Computed values

Task: estimate the rev-vdW-DF2 result for CH_ad → C_ad + H_ad on Al/Sc-terminated Al3Sc(111) (remark: this method missed its lab check).
Answer: activation barrier from the adsorbed reactant 1.44 eV

Task: estimate the RPBE//rev-vdW-DF2 result for the surface reaction CH3C_ads → CH3_ads + C_ads over Ru(10-11).
Answer: activation barrier from the adsorbed reactant 1.35 eV

Task: estimate the r2SCAN+rVV10//rev-vdW-DF2 result for SiH2F(ads) → SiHF(ads) + H(ads) on the Mo(110) surface (remark: the same calculation in rev-vdW-DF2 missed its lab check).
Answer: activation barrier from the adsorbed reactant 0.14 eV

Q: What does rev-vdW-DF2 give for the reaction CH3CO* → CH3* + CO* on Ni(111) (remark: this method missed its lab check)?
A: The activation barrier from the adsorbed reactant is 0.97 eV.

Q: What does r2SCAN+rVV10//rev-vdW-DF2 give for CH3CHC* → CH2CHC* + H* on the Al-terminated Al3Ti(110) surface (remark: the same calculation in rev-vdW-DF2 missed its lab check)?
A: The activation barrier from the adsorbed reactant is 1.45 eV.

Q: What does rev-vdW-DF2 give for the elementary step cyclo[C(CH2CH3)(SiH2)CHCHCHCH]* → C5H4Et* + SiH2* on IrSi(011) (Si termination, cell axes b < a < c) (remark: this method missed its lab check)?
A: The activation barrier from the adsorbed reactant is 1.01 eV.

Task: estimate the RPBE//rev-vdW-DF2 result for the reaction cyclo[CH(SiI3)CHCHCHCH]* → cyclo[CH(SiI2)CHCHCHCH]* + I* on Si-terminated TiSi(210) (axes b < c < a) (remark: the saddle is mainly another motion than the bond's breaking).
Answer: activation barrier from the adsorbed reactant 0.18 eV and energy of the transition state relative to the gas-phase reactant -0.14 eV

Task: estimate the r2SCAN+rVV10//rev-vdW-DF2 result for the reaction Mo(C6H6)* → Mo(cyclo[CCHCHCHCHCH])* + H* on Si-terminated tetragonal MoSi2(112) (remark: the same calculation in rev-vdW-DF2 missed its lab check).
Answer: activation barrier from the adsorbed reactant 2.02 eV

Q: What does r2SCAN+rVV10//rev-vdW-DF2 give for the reaction Al(N(CH3)2)(Me-amd)* → Al(Me-amd)* + N(CH3)2* on Al-terminated θ-CuAl2(001) (Me-amd: N,N'-dimethylacetamidinate) (remark: the same calculation in rev-vdW-DF2 missed its lab check)?
A: The activation barrier from the adsorbed reactant is 0.92 eV.

Q: What does rev-vdW-DF2 give for the dissociation of SiClN(C(CH3)(NCH(CH3)2))(CH(CH3)2)* into SiN(C(CH3)(NCH(CH3)2))(CH(CH3)2)* and Cl* on the Si-terminated NiSi2(111) surface (remark: this method missed its lab check)?
A: The activation barrier from the adsorbed reactant is 0.58 eV.

Q: What does optB88-vdW//rev-vdW-DF2 give for the reaction Ti(cyclo[CCHCHCHCH])* → Ti* + cyclo[CCHCHCHCH]* on Si-terminated C49-TiSi2(021) (axes a < c < b) (remark: the same calculation in rev-vdW-DF2 missed its lab check)?
A: The activation barrier from the adsorbed reactant is 2.24 eV.

Q: What does r2SCAN+rVV10//rev-vdW-DF2 give for the reaction CHCO* → CHC* + O* on Rh(111) precovered with 6.0 CH3C per nm² (1.01 nm² cell) (remark: the same calculation in rev-vdW-DF2 missed its lab check on clean surfaces' barriers; the slab's lower magnetic state isn't used)?
A: The activation barrier from the adsorbed reactant is 2.36 eV, the reverse activation barrier from the separately adsorbed products is 1.57 eV and the energy of the transition state less that on the clean surface, both relative to the gas is 0.53 eV.